Dy5Co2Au (space group #140) by r2SCAN+DMFT at 600 K with a fixed double counting (remark: with mostly assumed scattering) -> S²σ (paramagnetic, DMFT, T = 600 K) 0.0 μW/(cm K²), electronic contribution to the thermal conductivity of the paramagnetic phase at 600 K (DMFT) 13.6 W/(m K)